r²SCAN+rVV10 gives the reaction O-H* + HfCp(NMe2)3 → O-Hf(C5H5)(NMe2)2* + HNMe2 (with further changes of bonds; HfCp(NMe2)3 = (cyclopentadienyl)tris(dimethylamido)hafnium) on TiN(111), with a full layer of O in the places of the next N, and H on one O in three (0.93 nm² cell) (remark: not checked against measurements; other bonds change too) a reaction energy (from the separated reactants to the separated products) of -3.31 eV. optB88-vdW//r²SCAN+rVV10 gives the reaction C-H* + RuO4 → C-(RuO4·H)* on methylated amorphous SiO$_2$ with 2.8 Si-CH$_3$/nm² and 1.4 OH/nm² (model of SiOCH) (slab cell with a surface area of 1.45 nm²) (remark: not checked against measurements; one patch of a glass that a learned potential made; the slab may have a lower form) a reaction energy (from the separated reactants to the adsorbed products, with the surface annealed) of -1.23 eV. RPBE//rev-vdW-DF2 predicts that the dissociation of adsorbed N(CH$_3$)$_3$ into adsorbed CH$_3$N(CH$_2$)CH$_3$ and H on W(110) (remark: not checked against measurements) has a reaction energy (each species adsorbed separately) of -0.64 eV. rev-vdW-DF2 gives HCN_ad → CH_ad + N_ad on TiSi$_2$(021) (C49 phase, Si termination, axes b > c > a) (remark: not checked against measurements) a reaction energy (each species adsorbed separately) of -1.09 eV. r²SCAN+rVV10//rev-vdW-DF2 predicts that CH$_3$C(CH$_2$)(CH$_3$)N* dissociation to CH$_3$C(CH)(CH$_3$)N* + H* over the hexagonal MoSi$_2$(10$\bar{1}$1) surface with Si termination (remark: not checked against measurements) has a reaction energy (each species adsorbed separately) of -0.45 eV. ωB97M-V//r²SCAN+rVV10 with a CCSD(T) cluster correction predicts that the reaction N-H* + SiH2I2 → N-SiH2I* + HI on amorphous Si3N4 with 4.3 NH2 and 4.3 NH per nm² (1.16 nm² cell) (remark: not checked against measurements; its edge-sharing tetrahedra may be unusually reactive; one patch of a glass that a learned potential made; the slab has a lower form) has a reaction energy (from the separated reactants to the separated products) of -0.39 eV. rev-vdW-DF2 predicts that the reaction CH3C(CH)O* → CH3C(C)O* + H* on Cu(111) (remark: not checked against measurements) has a reaction energy (each species adsorbed separately) of 0.83 eV. r²SCAN+rVV10//rev-vdW-DF2 predicts that the elementary step *CH$_3$CHCHC → *CH$_3$CCHC + *H on the Ni/Si-terminated (010) facet of NiSi in the cell setting with b < a < c (remark: not checked against measurements) has a reaction energy (each species adsorbed separately) of 0.01 eV. RPBE//rev-vdW-DF2 gives F atom transfer from adsorbed AlClF$_2$ to the Al-terminated Al$_3$Ti(110) surface, leaving AlClF* (remark: this method puts whole depositions too far uphill) a reaction energy (each species adsorbed separately) of 0.45 eV. optB88-vdW//r²SCAN+rVV10 gives the reaction [C6H17N2Si]* + HfCp2Cl2 → Cl* + [C6H17N2Si]Hf(C5H5)2Cl* (HfCp2Cl2 = dichlorobis(cyclopentadienyl)hafnium) at a full inhibitor layer of bis(dimethylamino)dimethylsilane (bound by SiMe2(NMe2)2 → SiC6H17N2* + ½ H2; 1.9 per nm²) on bare ruthenium(0001) (slab cell with a surface area of 1.57 nm²) (remark: not checked against measurements) a reaction energy (from the separated reactants to the adsorbed products) of 0.18 eV. ωB97M-V//r²SCAN+rVV10 gives the reaction [C2H5O]* + Mo(cht)(CO)3 → [C2H5O]Mo(cht)(CO)2* + CO (Mo(cht)(CO)3 = tricarbonyl(cycloheptatriene)molybdenum) at a full inhibitor layer of ethanol (bound by EtOH + OH* → C2H5O* + H2O; 5.4 per nm²) on OH-terminated amorphous Al$_2$O$_3$ (7.2 OH nm⁻²) (slab cell with a surface area of 1.11 nm²) (remark: not checked against measurements; one patch of a glass that a learned potential made; the slab has a lower form) a reaction energy (from the separated reactants to the adsorbed products) of 0.73 eV. rev-vdW-DF2//r²SCAN+rVV10 gives the reaction PH2* → PH* + H* (decomposition of an adsorbed fragment; the group's H moves to a surface Si atom that is two bonds from its site, and its P atom bonds to a surface Si atom that is two bonds from its site) at the two atoms of one dimer (Si-PH2 and Si-H) on otherwise clean Si(001)-2×1, strained by +3.0% in its plane (2.51 nm² cell) (remark: not checked against measurements; a bare dimer is flat rather than buckled in some state; on this stretched face a flat dimer may be lower) a reaction energy (to the product, at the best site found) of -0.39 eV. r²SCAN+rVV10//rev-vdW-DF2 predicts that CCHCHCHC* → CHCHCHC* + C* on N/Rh(111) (N precoverage = 4.0 nm⁻²) (lateral cell area: 1.01 nm²) (remark: not checked against measurements; the layer rearranges into a higher form than its reference, and a lower one may exist; the slab's lower magnetic state isn't used) has a reaction energy (each species adsorbed separately) of 0.83 eV. r²SCAN+rVV10//rev-vdW-DF2 predicts that the dissociation of adsorbed AlF$_2$ into adsorbed AlF and F on Mo(321) (remark: this method puts whole depositions too far uphill) has a reaction energy (each species adsorbed separately) of -0.35 eV. r²SCAN+rVV10//rev-vdW-DF2 predicts that the conversion of SiCl* to Cl* + Si* on a δ-Ni$_2$Si(100) slab terminated by its Ni layer (bulk axes b < a < c) (remark: not checked against measurements; the surface itself rearranges) has a reaction energy (each species adsorbed separately) of -0.26 eV. r²SCAN+rVV10//rev-vdW-DF2 gives ring cleavage of surface-bound cyclo[CCCH$_2$CHCCCHCH$_2$] to give the open-chain species CCHCH$_2$CCCH$_2$CHC* on Ir(211) (remark: not checked against measurements) a reaction energy (each species adsorbed separately) of -0.33 eV. HSE06-D3(BJ)//r²SCAN+rVV10 predicts that the reaction O-H* + AlMe2(OiPr) → O-AlMe(OiPr)* + CH4 (AlMe2(OiPr) = isopropoxodimethylaluminium) on OH-terminated amorphous HfO$_2$ (6.7 OH nm⁻²) (slab cell with a surface area of 1.19 nm²) (remark: not checked against measurements; one patch of a glass that a learned potential made) has a reaction energy (from the separated reactants to the adsorbed products) of -3.53 eV, a reaction energy (from the separated reactants to the separated products) of -3.22 eV, a reaction energy (from the separated reactants to the separated products, with the surface annealed) of -3.58 eV and a desorption energy of the gaseous product of 0.31 eV. r²SCAN+rVV10//rev-vdW-DF2 gives the reaction Mo(HN(CH3)2)(NH2)* → Mo(NH2)* + HN(CH3)2* on Mo/N-terminated β-Mo2N(001) (remark: this method puts whole depositions too far uphill) a reaction energy (each species adsorbed separately) of -0.02 eV. rev-vdW-DF2 gives the reaction Rh(CH2CHCH2)2* → Rh(CH2CHCH2)(CH2CCH2)* + H* on Si-terminated MnP-type RhSi(011) (axes b < a < c) (remark: this method puts whole depositions too far uphill) a reaction energy (each species adsorbed separately) of -0.06 eV. RPBE//r²SCAN+rVV10 predicts that the reaction MoO2Cl2 → MoOCl2* + O* on bare (100) face of TiC (slab cell with a surface area of 1.21 nm²) (remark: not checked against measurements; a structure isn't fully relaxed) has a reaction energy (from the separated reactants to the adsorbed products) of -0.28 eV. rev-vdW-DF2 predicts that the decomposition of surface-bound Al(CH$_3$)I$_2$ to surface-bound AlI$_2$ and CH$_3$ on aluminum-terminated Al$_3$Ta(110) (remark: this method puts whole depositions too far uphill) has a reaction energy (each species adsorbed separately) of 0.48 eV. RPBE//rev-vdW-DF2 gives the reaction between RuF5 and SiH3 adsorbates giving surface-bound RuF4 and SiH3F on the (110) face of CsCl-type RuSi terminated by both ruthenium and silicon (remark: this method puts whole depositions too far uphill) a reaction energy (each species adsorbed separately) of -0.92 eV. r²SCAN+rVV10//rev-vdW-DF2 predicts that the reaction cyclo[C(CH3)CH2CH2CHCH]* → MeCpH* + H* on Sc/Si-terminated ScSi(010) (axes c < a < b) (MeCpH: 1-methylcyclopentadiene) (remark: not checked against measurements; the program warned about an electronic state) has a reaction energy (each species adsorbed separately) of 0.08 eV. RPBE//rev-vdW-DF2 predicts that dissociation of adsorbed SiN(CH$_3$)$_2$ into adsorbed N(CH$_3$)$_2$ and an adsorbed Si atom on Si-terminated NbSi$_2$(10$\bar{1}$2) (remark: not checked against measurements) has a reaction energy (each species adsorbed separately) of 0.20 eV. rev-vdW-DF2//r²SCAN+rVV10 predicts that the reaction O-H* + Hf(NMe2)4 → O-Hf(NMe2)3* + HNMe2 (Hf(NMe2)4 = tetrakis(dimethylamido)hafnium) at a full inhibitor layer of ethanol (bound by EtOH + OH* → C2H5O* + H2O; 3.4 per nm²) on a-MoO$_3$ with 4.1 OH/nm² (Mo native oxide model) (slab cell with a surface area of 1.46 nm²) (remark: not checked against measurements; a structure isn't fully relaxed; may be too low, as electrons probably enter the slab's coarsely sampled conduction band; one patch of a glass that a learned potential made) has a reaction energy (from the separated reactants to the adsorbed products) of -2.35 eV. optB88-vdW//r²SCAN+rVV10 predicts that the reaction Ru(EtCp)* + H2 → RuH* + EtCpH on amorphous TiO$_2$ surface with 4.1 OH groups per nm² after bis(ethylcyclopentadienyl)ruthenium reacts with O-H* to form O-Ru(EtCp)* and release ethylcyclopentadiene (slab cell with a surface area of 1.46 nm²) (remark: not checked against measurements; one patch of a glass that a learned potential made; other bonds change too) has a reaction energy (from the separated reactants to the adsorbed products) of -0.15 eV, a reaction energy (from the separated reactants to the separated products) of 2.19 eV and a desorption energy of the gaseous product of 2.34 eV.